Simulation summary

| Compound | Method | Ti-O distance in the transition state (breaking bond) [Å] | Magnitude of the transition state's imaginary frequency (rigid slab) [cm-1] | Net Bader charge on the adsorbate in the transition state [e] | Zero-point correction to the forward barrier [eV] |
|---|---|---|---|---|---|
| reaction Ti(CH3CH(CH3)O)N* → TiN* + CH3CH(CH3)O* on N/Ti-terminated TiN(100) | rev-vdW-DF2 | 3.53 | 38 | -0.75 | -0.03 |